First-principles data

Q: What does PBEsol ΔSCF on r2SCAN+rVV10 geometries give for a C atom (bonded to 2 H and 2 C, and to W of the surface) of intact adsorbed butanal on bare W(110) (coverage 0.88 per nm²) (remark: its lab check passed, but had no case like this)?
A: The C 1s BE (vs. E_F, one-point calibration to experiment) is 285.18 eV.

Task: estimate the LAK + Boltzmann transport with a constant mean free path result for YMg2Cu9 in P63/mmc (r2SCAN structure) (remark: the same calculation in r2SCAN missed its lab check; so anisotropic that a polycrystal's value can lie far from the mean).
Answer: ordinary R_H (B ∥ a, B → 0, 295 K) 2.12 ×10⁻¹⁰ m³/C, R_H (ordinary, B → 0, B ∥ c, T = 295 K, negative if electron-like) -4.16 ×10⁻¹⁰ m³/C and ordinary Hall coefficient R_0 in the weak-field limit at 295 K, averaged over directions (negative for electron-like carriers) 0.030 ×10⁻¹⁰ m³/C

Q: What does r2SCAN+rVV10 with HSE06 band edges give for Nb on Bi's site in rhombohedral Bi2Se3 in R-3m (in the growth that favours it most, with chemical potentials relative to the elements of -1.57 eV for Nb and 0 eV for Bi) (remark: not checked against measurements)?
A: The formation energy at the VBM for charge state +2 is -0.22 eV, the formation energy at the VBM for charge state +1 is 0.45 eV and the ΔH_f (E_F = E_VBM + E_g/2) is 0.59 eV.

Task: estimate the HSE06 + transition-state theory with r2SCAN prefactors result for hydrogen interstitial (H_i) in low-density amorphous InGaZnO4, density 5.24 g/cc (sample-averaged) (remark: a learned potential made the glass; the activation energy is too high, to judge by measurements).
Answer: log10 D (cm²/s) at 100 °C, q = +1 -17.5, log10 D (cm²/s) at 200 °C, q = +1 -14.3, log10 D (cm²/s) at 300 °C, q = +1 -12.1 and log10 D (cm²/s) at 400 °C, q = +1 -10.7

Task: estimate the r2SCAN+rVV10 result for the band of the twist of SiH2 bonded to C and Si (mixed with the antisymmetric Si-C stretch of C bonded to four Si; one mode per cell) at the reacting site after the step Si2H6(g) → Si2H5* + H* (at the two atoms of one dimer (bare Si and bare C)) on clean, 2×1-reconstructed (001) face of silicon (2.4 nm² supercell) (remark: the product may have lower forms).
Answer: participation of the named motion in the band 52 %

Task: estimate the r2SCAN with HSE06 band edges result for Li_Ge in Ge (remark: a further charge may be stable; a charge may not be stable; this method missed its lab check).
Answer: minimum stable charge state -3 e

Q: What does DFT-r2SCAN give for a nearest-neighbor C_Al–C_Al pair in α-Al2O3 (charge +4, Ci symmetry, local vibrational mode: the 4th highest of 6, shared by the defect's C and C) (remark: its lab check passed, but had no case like this)?
A: The harmonic vibrational frequency shift on substituting ¹³C for both ¹²C atoms of the defect is -38.2 1/cm.

Q: What does DFT-HSE06 give for a vanadium atom occupying a Si lattice site in beta-Si3N4 (charge -2, spin 3/2, about Cs symmetry, nucleus: Si with 4 N at 1.64 to 1.75 Å, 3.14 Å from the atom with the most spin) (remark: the isotropic part lacks core polarization)?
A: The ²⁹Si isotropic hyperfine coupling constant is -6.55 MHz and the ²⁹Si anisotropic hyperfine parameter b (with A∥ = a + 2b) is 0.48 MHz.

Q: What does HSE06 on r2SCAN geometries give for an In atom (bonded to 6 O; 3.99 Å from the defect) at interstitial H (charge +1; as a hydroxyl; nearest metals In at 2.3 Å, In at 2.5 Å, In at 2.8 Å, In at 2.8 Å and In at 2.8 Å) in amorphous indium-gallium oxide (2:1 In:Ga) (remark: such values missed their lab check, which had only other elements; a learned potential made the glass)?
A: The C_Q(¹¹⁵In) is 198 MHz.

Task: estimate the G0W0@ωB97X-D3(BJ)//ωB97X-D3(BJ) result for gaseous SiCl3(NCO) (name: trichloro(isocyanato)silane) (remark: not checked against measurements).
Answer: ionisation energy of occupied level 10, counted from the highest, degenerate levels grouped 20.8 eV, ionisation energy of occupied level 11, counted from the highest, degenerate levels grouped 25.9 eV, ionisation energy of occupied level 12, counted from the highest, degenerate levels grouped 26.8 eV, ionisation energy of occupied level 13, counted from the highest, degenerate levels grouped 29.9 eV and ionisation energy of occupied level 14, counted from the highest, degenerate levels grouped 34.9 eV

Task: estimate the r2SCAN+rVV10//rev-vdW-DF2 result for CH2OH* on C6H6-precovered Mo(321), 1.2 C6H6 nm⁻² (1.67 nm² surface supercell) (remark: the same calculation in rev-vdW-DF2 missed its lab check on clean surfaces).
Answer: ΔE_f (vs. CH4(g), H2O(g), H2(g)) 0.34 eV

Q: What does harmonic transition-state theory on r2SCAN+rVV10//rev-vdW-DF2 give for the elementary reaction ZrBr4(ads) + SiI3(ads) → ZrBr3(ads) + SiBrI3(ads) on the Si-terminated (021) surface of ZrSi2 in the c < a < b setting (remark: the same calculation in rev-vdW-DF2 missed its lab check on barriers; only an estimate, as no saddle converged)?
A: The log10 k_fwd (s⁻¹ per site, unit coverages) at 200 °C is 2.8, the log10 k_fwd (s⁻¹ per site, unit coverages) at 300 °C is 4.8 and the log10 k_fwd (s⁻¹ per site, unit coverages) at 400 °C is 6.2.

Task: estimate the DFT-r2SCAN result for oxygen vacancy with 2 incorporated hydrogen atoms near the interface of monoclinic HfO2(001) on amorphous SiO2 (depth in a-SiO2 = 2.0 Å, relative to interface 1) (remark: one site in one model; the passivant doesn't stay bonded at the defect; the same calculation in HSE06 missed its lab check).
Answer: E(+4/+2) − E_v, m-HfO2 1.65 eV

Task: estimate the r2SCAN+rVV10 result for a single Ir adatom on a WS2 monolayer.
Answer: nearest-neighbor S distance at the saddle point of the minimum-barrier hop 2.09 Å, saddle-point height over the outermost atom of the clean surface, lowest-energy hopping path 1.77 Å, net atomic charge from Bader analysis at the saddle of the easiest hop 0.03 e and absolute Hirshfeld spin moment of the adatom at the saddle point of the easiest hop 0.91 μB

Q: What does r2SCAN + T-matrix give for Ni_In in bixbyite In2O3 (+1 charge state, on the S6 indium site) (remark: not checked against measurements; the defect's scattering is probably a little low; a charged defect's resonance can depend on the cell's size; the change in the bonds probably reaches beyond the atoms calculated)?
A: The lowest phonon resonance frequency (sharp or broad resonance) in the scattering phase shifts is 4.7 THz.

Task: estimate the r2SCAN+rVV10 result for a free-standing (111) film of 6 cation layers cut from polar orthorhombic (Pca21) HfO2 (polar axis c, 1×2 cell, with 2 × (OH⁻ added on the positive face and H⁺ added on the negative face), doped with 2 Al for Hf and 1 O vacancy per 90 Å² cell, dopants in the middle layers) (remark: not checked against measurements).
Answer: solution energy relative to corundum and monoclinic HfO2 1.699 eV per Al

Q: What does DD-r2SCAN give for Sc_B in cubic BAs in F-43m (overall spin moment 1 μB when the defect charge is +1, 0 μB when it is 0) (remark: it has rearranged away from the named sites; from an extrapolated curve; such barriers missed their lab check, and real ones can be far lower)?
A: The height of the crossing point above the initial-state minimum in the configuration coordinate diagram, hole capture at q = 0 is 0.06 eV and the activation barrier for capture of a hole at charge 0, Marcus model is 0.04 eV.

Task: estimate the DFT-PBEsol result for Mo3Al in Pm-3n (Cr3Si-type, uniaxial tension along [100], other stress components relaxed) (remark: the same calculation in r2SCAN missed its lab check; in r2SCAN an instability sets in before the peak).
Answer: theoretical tensile strength, taken at the first true-stress peak 41.6 GPa

Q: What does PBEsol on HSE06 geometries give for a nearest-neighbor V_O–W_Hf pair in HfZrO4 in Pc (spin-1/2 center of approximate C1 symmetry in the +1 charge state, on the O site bonded to 2 Hf and 2 Zr (mean bond length 2.19 Å), polar o-phase, Hf and Zr ordered on alternate (001) planes)?
A: The total spin population on the Hf atoms is 0.02 electrons, the total spin population on the O atoms is 0.23 electrons, the total spin population on the W atoms is 0.70 electrons and the total spin population on the Zr atoms is 0.05 electrons.

Q: What does r2SCAN on HSE06 geometries give for a nearest-neighbor Hf_Y–Al_Y pair in cubic Y2O3 (charge state 0, total spin 1/2, Y sites with CN = 6 (avg. Y–O 2.28 Å) and CN = 6 (avg. 2.28 Å), point group ≈ C1)?
A: The total spin population on the Al atoms is 0.00 electrons, the total spin population on the Hf atoms is 0.00 electrons, the total spin population on the O atoms is 0.38 electrons and the total spin population on the Y atoms is 0.61 electrons.

Task: estimate the LDA on PBEsol geometries result for antisite disorder in Al3Ti in I4/mmm (D022 structure, long-range order parameter 0.50, where 1 is ordered and 0 random, begun with parallel moments) (remark: a cell changed shape, which a film might not allow; relaxed without spin).
Answer: mean absolute value of the on-site magnetic moments m_i 0.00 μB and largest local magnetic moment magnitude 0.00 μB

Task: estimate the DFT-r2SCAN result for the recoil ejection of NH2 from the surface of AlN(10-10) with one NH2 on each top Al and one H on each top N (NH2 with 1 N-Al bond to the surface given a translational kick straight out along the normal, its N starting 0.77 Å under the highest atom, in a 0.93 nm² cell at 0 K) (remark: on a coarse k-mesh that may miss the band edges).
Answer: calculated E_g (slab, before recoil) 4.26 eV

Task: estimate the DFT-r2SCAN result for O on N's site with added H near the interface of pseudomorphic Al0.25Ga0.75N on GaN(0001) (3.4 Å into the Al0.25Ga0.75N from interface 1, the Ga face, (0001), of GaN against Al0.25Ga0.75N) (remark: one site in one model; one charge is only metastable; its depth differs with its charge; the same calculation in HSE06 missed its lab check).
Answer: (+2/+1) charge transition level above the VBM of GaN 2.72 eV

Q: What does DFT-r2SCAN give for an O atom (bonded to 3 Ga; 2.65 Å from the defect) (the higher in shift of 2 such) at an O vacancy holding one H (charge +1; as H on metal; the missing O was bonded to 3 Ga; nearest metals Ga at 1.9 Å, Ga at 1.9 Å, Ga at 2.2 Å, Ga at 3.2 Å and Ga at 3.4 Å) in amorphous Ga2O3 (remark: not checked against measurements; a learned potential made the glass; without the cell's charged background, about 0.2 eV higher per unit of positive charge; with the core hole its sign may differ)?
A: The O 1s binding energy shift without final-state effects, relative to the O average in the defect-free film is 0.65 eV and the O 1s binding energy shift in the initial-state approximation, relative to the same atom without the defect is 0.58 eV.

Task: estimate the DFT-HSE06 result for Co_Zr in monoclinic ZrO2 in P2_1/c (charge -1, spin 2, about C1 symmetry, nucleus: O with 3 Zr at 2.11 to 2.21 Å and 1 Co at 2.33 Å, 2.33 Å from the atom with the most spin).
Answer: oxygen-17 hyperfine interaction tensor eigenvalue closest to zero -4.89 MHz, ¹⁷O principal hyperfine coupling constant (middle by magnitude) -5.09 MHz, oxygen-17 hyperfine interaction tensor eigenvalue farthest from zero -11.9 MHz and core contribution to the ¹⁷O Fermi contact term 1.41 MHz

Task: estimate the r2SCAN+rVV10 result for the etch step (*NH)SiF2(CH3) + HCl(g) → *NH2 + SiClF2(CH3)(g) (HCl breaking the last Si-N back bond) on α-cristobalite SiO2(101) surface with 4.9 single silanols/nm² (1.63 nm² supercell).
Answer: vibrational zero-point correction to ΔE_ads of the unreacted molecule 0.06 eV and ZPE correction to the reaction energy (separated reactants → separated products) 0.10 eV

Task: estimate the RPBE//rev-vdW-DF2 result for CH3CHOH* → CH3CHO* + H* on Pt(111) (remark: not checked against measurements).
Answer: ΔE_rxn (species adsorbed separately) 0.64 eV

Q: What does DFT-r2SCAN give for a freestanding 0.71 nm thick membrane with (10-10) surface orientation, made of Ta2N in P-3m1 (8 atomic layers, symmetric Ta termination, as-cut d_12 = 0.89 Å to the subsurface Ta layer, T = 300 K, I ∥ [1-210]) (remark: not checked against measurements; magnetic here, unlike the bulk, perhaps spuriously; functionals differ widely on its moments)?
A: The ballistic conductance per unit width is 6.26 G₀/nm, the ballistic Landauer conductance per cross-sectional area G/A is 0.683 ×10¹⁵ S/m², the ballistic conductance per area normalized to the bulk value is 0.972, the bulk-normalized conductivity (CRTA, same τ as bulk) is 0.534 and the majority-spin ballistic conductance fraction G_maj/(G_maj + G_min) is 37 %.

Q: What does r2SCAN on HSE06 geometries give for a nearest-neighbor V_Ga–Te_P pair in GaP (charge +1, spin 3/2, about C3v symmetry, nucleus: P with 4 Ga at 2.35 to 2.38 Å, 6.68 Å from the atom with the most spin, mean of 3 alike) (remark: the ground state is unsure)?
A: The spin density integrated over the atom's Voronoi cell is 0.015 electrons.

Task: estimate the rev-vdW-DF2 result for an ordered monolayer of the amine C8H19N (R-NH2 → RNH2*, R = octyl) on bare θ-TaN(0001), ending in Ta (4.48 molecules per nm², 1 per cell) (remark: this kind of calculation missed its lab check; such changes were mostly too negative).
Answer: coating-induced work function change -2.83 eV

Task: estimate the r2SCAN ΔSCF on r2SCAN+rVV10 geometries result for a C atom (in C9H17N2Zr; bonded to H, 2 C and Zr; one of 5 alike) of the adsorbed product of the step Si-H* + ZrCp(NMe2)3 → Si-Zr(C5H5)(NMe2)2* + HNMe2 on Si0.5Ge0.5(100)-(2×1), with one H on each dimer atom (coverage 0.82 per nm²) (remark: its lab check passed, but had no case like this; one random arrangement of the alloy; the product may have lower forms).
Answer: C 1s core ionization energy (relative to the vacuum level of the surface with no adsorbate, calibrated using one experimental peak) 289.64 eV

Q: What does r2SCAN with HSE06 band edges give for O_i in Ga3AlP4 in P-43m (ordered alloy) (remark: a charge may not be stable; a lower state may be missing)?
A: The transition level (0/2-) above E_v is 2.09 eV and the transition level (0/2-) below E_c is 0.20 eV.